Computed values

At the rev-vdW-DF2 level, the reaction MoO2(acac)2* + O* → MoO2(acac)* + CH3C(O)2CHC(CH3)O* on Mo(110) (acac: acetylacetonate) (remark: this method missed its lab check; the saddle has no imaginary mode on a rigid slab) shows a barrier height from the separately adsorbed reactants of 1.61 eV.
At the r2SCAN+rVV10 level, Co(CO)3(NO) adsorbed on Ru(0001), with a quarter layer of O in hcp hollows (2×2) (coverage 0.99 per nm², intact) shows a shortest adsorbate–surface Co–Ru distance of 2.60 angstrom, a shortest adsorbate–surface O–Ru distance of 2.18 angstrom, a shortest adsorbate–surface C–Ru distance of 2.16 angstrom, a largest Δd(C-O) on adsorption of 0.093 angstrom, a largest Δd(Co-C) on adsorption of 0.085 angstrom and a largest Δd(Co-N) on adsorption of -0.011 angstrom.
According to harmonic transition-state theory on RPBE//rev-vdW-DF2, the reaction CH2CH2OH* → CHCH2OH* + H* on Co(0001) has a log₁₀ of the forward rate constant kf (s⁻¹) at 200 °C of 8.6, a log₁₀ of the forward rate constant kf (s⁻¹) at 300 °C of 9.4, a log₁₀ of the forward rate constant kf (s⁻¹) at 400 °C of 10.0 and a log10(k_rev/s⁻¹) at 300 °C, per site at unit coverages of 7.9.
According to r2SCAN+rVV10 on rescaled rev-vdW-DF2 geometries, Ga substituting for one Ir atom at a depth of 0.6 Å in Si-terminated IrSi(011) (b < a < c setting, Ga relaxes off-site) (remark: the same calculation in rev-vdW-DF2 missed its lab check on pure metals; reference state: a whole plane shifted sideways, so it may depend on the slab's size) has a segregation energy ΔE_seg referenced to a like site 3.5 Å beneath the surface (negative values favour this site) of -0.40 eV.
At the r2SCAN+rVV10 level, the reaction Si-N + NH3 → Si-NH2 + H-N of one molecule with one Si-N bond in amorphous Si3N4 (at one 1.8 Å bond picked for a low transition state, with the attacked Si bonded to 4 N, and the leaving N to 3 Si at angles of 114° and 115° to the bond, before the molecule comes) (remark: a learned potential made the glass) shows a partial charge of the attacked silicon from Bader analysis of 3.08 e and a Bader effective charge of the departing N atom of -2.29 e.
At the B3LYP-D4/C-PCM level, the third transition state in the aqueous cleavage of the Ti-N bond of Ti(OH)3-NHTi(OH)3 (a cluster model of the oxidised surface of a nitride of Ti) by H2O2 (keeping its O-O bond) (3 further explicit waters, etchant at 1 mol/L, a path on which the metal first binds the new group; at this point: Ti-O forms and H transfer) shows an internuclear distance of the scissile Ti–N bond to the leaving group of 2.134 angstrom, a magnitude of the imaginary frequency ν‡ of 783 cm⁻¹, an incipient Ti–O bond length of 2.029 angstrom and an angle between the incoming and leaving groups at the reaction center of 94 °.
According to ωB97X-D3(BJ), the product complex of the gas-phase protolysis Ir(MeCp)(chd) + N2H4 → Ir(NH2NH)(chd) + MeCpH (singlet; MeCpH: 1-methylcyclopentadiene, chd: 1,3-cyclohexadiene) has a d(H–C) for the bond formed by the reaction of 1.10 angstrom and a Mayer bond index of the H-C bond that the reaction creates of 0.90.
According to ωB97X-D3(BJ), gaseous GeFCl (name: chlorofluorogermylene) has a net atomic charge of germanium in the Hirshfeld scheme of 0.45 e, a net atomic charge of fluorine in the Hirshfeld scheme of -0.25 e and a net atomic charge of chlorine in the Hirshfeld scheme of -0.19 e.
According to r2SCAN-D4//ωB97X-D3(BJ), the gas-phase ion-pair formation e⁻ + BH2(OH2) → BH2⁻ + H2O⁺ + e⁻ (remark: not checked against measurements; a ground state's spin is unsure; the neutral has a lower form) has a thermodynamic energy threshold E_thr at 0 K of 12.53 eV.
At the RPBE-D3//r2SCAN+rVV10 level, AlMe2Cl adsorbed on AlN(10-10), with one OH on each top Al and one H on each top N (intact molecule, surface coverage 1.08 nm^-2) (remark: not checked against measurements; counts from the monomer, though the vapour can be largely dimers; the surface is metastable, as it has a lower form) shows an Ead (negative values indicate attraction to the surface) of -1.48 eV.
According to r2SCAN + Boltzmann transport with a constant mean free path, NiCaGeH (P4/nmm, no. 129) (r²SCAN geometry) (remark: this method missed its lab check; so anisotropic that a polycrystal's value can lie far from the mean) has an ordinary low-field Hall coefficient RH for B ∥ a at 295 K (negative for electrons) of 5.34 ×10⁻¹⁰ m³/C, an ordinary Hall coefficient R0 in the low-field limit (T = 295 K, H ∥ c, negative for electrons) of -0.806 ×10⁻¹⁰ m³/C and a 295 K ordinary Hall coeff. (low field, avg. over directions, − for electrons, + for holes) of 3.29 ×10⁻¹⁰ m³/C.
According to PBE0-D3(BJ)//ωB97X-D3(BJ), the gas-phase dissociative ionization e⁻ + SiCl4(PMe3) → SiCl3(PMe3) + Cl⁺ + 2 e⁻ (remark: not checked against measurements) has a thermodynamic energy threshold E_thr at 0 K of 17.05 eV.
At the optB88-vdW//r2SCAN+rVV10 level, the reaction O-H* + Hf(MeCp)2Me(OMe) → O-Hf(MeCp)2Me* + MeOH (Hf(MeCp)2Me(OMe) = methoxo(methyl)bis(methylcyclopentadienyl)hafnium) at a full inhibitor layer of (dimethylamino)trimethylsilane (bound by SiMe3(NMe2) + H* → SiC3H9* + C2H7N; 2.5 per nm²) on non-crystalline HfO2 with 6.7 surface OH groups per square nanometer (cell footprint 1.19 nm²) (remark: not checked against measurements; a surface atom is drawn up, over an unknown barrier; an unconfirmed saddle; one patch of a glass that a learned potential made) shows an ETS relative to the separated reactants of 1.13 eV, an activation barrier from the adsorbed state of 2.22 eV and an inhibitor-induced shift in transition-state energy (inhibited minus uninhibited surface, each at its best site) of 1.90 eV.
According to harmonic transition-state theory on r2SCAN+rVV10//rev-vdW-DF2, the reaction PF* → F* + P* on Rh(111) (remark: the same calculation in rev-vdW-DF2 missed its lab check on barriers; the slab's lower magnetic state isn't used) has a log₁₀ of the forward rate constant kf (s⁻¹) at 200 °C of 1.2, a log₁₀ of the forward rate constant kf (s⁻¹) at 300 °C of 3.3, a log₁₀ of the forward rate constant kf (s⁻¹) at 400 °C of 4.8 and a log10(k_rev/s⁻¹) at 300 °C, per site at unit coverages of 6.8.
At the transition-state theory on optB88-vdW//r2SCAN+rVV10 level, the reaction O-H* + Ru(tmm)(CO)3 → O-Ru(CO)3(tmm·H)* (Ru(tmm)(CO)3 = tricarbonyl(trimethylenemethane)ruthenium) at a full inhibitor layer of acetylacetone (enol) (bound by Hacac + OH* → C5H7O2* + H2O; 3.6 per nm²) on non-crystalline Al2O3 with 7.2 surface OH groups per square nanometer (surface cell area 1.11 nm², p = 10 Pa) (remark: not checked against measurements; a higher saddle may lie on the way; a surface atom is drawn up, over an unknown barrier; an unconfirmed saddle; one patch of a glass that a learned potential made; the product can fall back, so it assumes a further step that takes 1 s; the slab has a lower form; with estimated vibrations) shows a lg(r_net / s⁻¹) per site, competing pathways excluded, T = 150 °C of -30.1, a lg(r_net / s⁻¹) per site, competing pathways excluded, T = 250 °C of -27.1 and a lg(r_net / s⁻¹) per site, competing pathways excluded, T = 350 °C of -25.0.
According to r2SCAN-D4/SMD//B3LYP-D4, the Si–Si bond-breaking reaction between liquid water and an edge Si(OH)2-Si unit of the H-saturated Si10 cage representing a silicon (100) facet (direct reaction in pure water with no adduct, 3 more waters included explicitly, alternative to the lowest route found) (remark: this method missed its lab check) has a maximum Gibbs energy rise from the reactants or any minimum to a later transition state at 25 °C of 72.1 kJ mol⁻¹.